Calculated properties

r2SCAN+rVV10 gives a surface Rh atom (bonded to 9 Rh, and to N of the adsorbate; 0.1 Å above the adsorbate-free surface's top heavy atom; one of 3 alike) beside intact adsorbed N2O on adsorbate-free Rh(111) (at a coverage of 1.01/nm²) (remark: at best metastable, as a reacted form is lower) a lower end of the Rh–Rh bond-length range of 2.66 Å, a longest Rh–Rh bond length of 2.77 Å and a r(Rh_surf–N_ads) of 2.03 Å.